| Crystal | Symmetry | Case | Theory | Result |
|---|---|---|---|---|
| cubic Br6LuNaRb2 | Fm-3m, No. 225 | - | r2SCAN + spin-orbit coupling | r²SCAN bandgap including SOC 4.87 eV |
| monoclinic As2SbSe6 | C2/c, No. 15 | - | r2SCAN+rVV10 | 46 component of the elastic stiffness tensor in Voigt notation 8.3 GPa |
| orthorhombic Au5Zn3 | Immm, No. 71 | - | r2SCAN | Au 5d partial density of states at the Fermi level per eV per Au atom 0.077; Zn 3d partial density of states at the Fermi level per eV per Zn atom 0.005 |
| monoclinic CaGeS4Sr | P21/m, No. 11 | - | HSE06 | calculated bandgap energy 3.39 eV |
| orthorhombic Cl4LiNa2Rb | Cmcm, No. 63 | - | r2SCAN+rVV10 | 4p-projected electron count per Rb site in the occupied bands 6.0; Rb 4p-band center vs. VBM (occupied states) -8.42 eV; 3p-projected electron count per Cl site in the occupied bands 5.8; Cl 3p-band center vs. VBM (occupied states) -0.89 eV |
| monoclinic AcK3Sm2Te6 | C2/m, No. 12 | - | r2SCAN+rVV10 | electron effective mass 0.50 m0 |
| Hf5FeSn3 | P63/mcm | - | r2SCAN | 5p-projected electron count per Sn site in the occupied bands 3.0; band center ε_5p − EF of occupied Sn states -3.03 eV |
| CsAu2UI8 | C2/m | - | r2SCAN+rVV10 | U 5f-band center vs. VBM (occupied states) -1.21 eV; 5p-projected electron count per I site in the occupied bands 5.2; I 5p-band center vs. VBM (occupied states) -1.97 eV |
| triclinic C14H12ClNO2 | P-1, No. 2 | - | r2SCAN+rVV10 | H–N nearest-neighbor distance 1.01 Å; C–H nearest-neighbor distance 1.08 Å; C–O nearest-neighbor distance 1.23 Å; dNN(C–C) 1.38 Å; C–Cl nearest-neighbor distance 1.74 Å |
| trigonal BiFS | P3m1, No. 156 | - | r2SCAN+rVV10 shifted to the HSE06 gap | no(589 nm) 3.09; n (E ∥ c, λ = 589 nm) 3.02 |
| Ba2Cu2HfS5 | C2/m | - | r2SCAN | rate of change of the band gap with pressure -36.7 meV/GPa; calculated change in band gap per unit volumetric strain 2.19 eV; calculated logarithmic volume derivative of the minimum direct bandgap 1.69 eV; K 59.8 GPa |
| orthorhombic MnO8TaV2 | Cmmm, No. 65 | - | r2SCAN+U | electron effective mass along c 1.2 m0; electron effective mass along a 3.0 m0; electron effective mass along b 5.2 m0 |
| rhombohedral CaLa2Ni2Pt7 | R-3m, No. 166 | - | r2SCAN | formation energy per atom -0.86 eV/atom |
| rhombohedral Ba2CsO6Re | R-3, No. 148 | - | r2SCAN | electron effective mass mn* (density of states) 2.8 m0; effective density of states in the conduction band at room temperature 1.2e+20 cm^-3; energy distance from the lowest conduction band to the next 0.24 eV; effective mass (holes) 3.0 m0; mh* (DOS) 6.3 m0; valence band effective density of states Nv at room temperature 4e+20 cm^-3 |
| orthorhombic CmSeI | Pmmn, No. 59 | - | r2SCAN+rVV10 | electron effective mass along a 2.5 m0; electron effective mass along b 4.2 m0; electron effective mass along c 44 m0 |
| tetragonal Ba2CrO6W | I4/mmm, No. 139 | - | r2SCAN+U | electron effective mass mn* (density of states) 1.6 m0; effective density of states in the conduction band at room temperature 5e+19 cm^-3; E(next same-spin CB) − E(lowest CB) 0.27 eV; effective mass (holes) 1.1 m0; mh* (DOS) 3.0 m0; valence band effective density of states Nv at room temperature 1.3e+20 cm^-3 |
| tetragonal Ga4Ru5Ti | P4/mmm, No. 123 | - | r2SCAN | Drude plasma frequency 5.58 eV; root mean square (RMS) electron velocity on the Fermi surface 4.66 ×10⁵ m/s; ρλ 8.79 ×10⁻¹⁶ Ω m²; minimum unscreened plasma frequency 4.00 eV; largest principal value of ωp 6.22 eV; electrical resistivity times electron mean free path (ρ·λ) for transport along the best axis 7.33 ×10⁻¹⁶ Ω m² |
| tetragonal FeVW | P4/nmm, No. 129 | - | r2SCAN | formation energy per atom -0.06 eV/atom |
| cubic AlCu6Y12 | Im-3, No. 204 | - | r2SCAN | formation energy per atom -0.20 eV/atom |
| trigonal Br8Co2CuRb | P-3, No. 147 | - | r2SCAN+U+rVV10 | spontaneous magnetization 0.14 T; spin polarisation at the Fermi level 83 % |
| orthorhombic Cu8GaGe2 | Immm, No. 71 | - | r2SCAN | 3d-projected electron count per Cu site in the occupied bands 9.7; band center ε_3d − EF of occupied Cu states -3.40 eV; 4s-projected electron count per Ga site in the occupied bands 1.3; band center ε_4s − EF of occupied Ga states -7.44 eV; 4p-projected electron count per Ga site in the occupied bands 3.0; band center ε_4p − EF of occupied Ga states -3.80 eV |
| C38H8F20Mo2N2O8 | P-1 | - | r2SCAN+rVV10 | V/N 11.3 Å3/atom |
| CaMgNi2Ge2 | P-3m1 | - | r2SCAN | volume-normalized absorption cross section of a small nanosphere in water (400–700 nm) 25 μm²/μm³; volume-normalized absorption cross section of a small nanosphere in water (700–1350 nm) 6.3 μm²/μm³ |
| MgZrRhCu | F-43m | - | r2SCAN | V/N 16.3 Å3/atom |
| ZrCuSiAs-type AsLaOZn | - | - | r2SCAN | average net Bader charge per La atom 2.02 e; average net Bader charge per Zn atom 0.52 e; average net Bader charge per As atom -1.20 e; average net Bader charge per O atom -1.35 e |
| tetragonal AgCaIrY | P4mm, No. 99 | 193Ir Mössbauer spectrum | r2SCAN | δIS (Ir, rel. to Ir metal) 1.61 mm/s |
| trigonal Cl6NaPuSn | P-31c, No. 163 | - | r2SCAN+rVV10 | local magnetic moment on Pu 4.71 Bohr magnetons |
| tetragonal Ni2Sc3Zn | P4/mmm, No. 123 | - | r2SCAN | Drude plasma frequency 4.93 eV; root mean square (RMS) electron velocity on the Fermi surface 5.03 ×10⁵ m/s; ρλ 10.6 ×10⁻¹⁶ Ω m²; minimum unscreened plasma frequency 3.45 eV; largest principal value of ωp 5.53 eV; electrical resistivity times electron mean free path (ρ·λ) for transport along the best axis 8.61 ×10⁻¹⁶ Ω m² |
| Sr2NiPt3Ge4 | P-4m2 | - | r2SCAN | volume-normalized absorption cross section of a small nanosphere in water (400–700 nm) 29 μm²/μm³; volume-normalized absorption cross section of a small nanosphere in water (700–1350 nm) 4.9 μm²/μm³ |
| monoclinic O6RbSi2Y | C2/c, No. 15 | - | r2SCAN | electron effective mass 0.56 m0 |
| AgAu8Zn6 | R-3 | - | r2SCAN | 4d-projected electron count per Ag site in the occupied bands 9.9; band center ε_4d − EF of occupied Ag states -4.98 eV; 5d-projected electron count per Au site in the occupied bands 9.8; band center ε_5d − EF of occupied Au states -4.65 eV; 3d-projected electron count per Zn site in the occupied bands 10; band center ε_3d − EF of occupied Zn states -7.69 eV |
| orthorhombic AlCoIrY2 | Imm2, No. 44 | - | r2SCAN | Co–Ir nearest-neighbor distance 2.46 Å; Co–Al nearest-neighbor distance 2.55 Å; Y–Co nearest-neighbor distance 2.91 Å |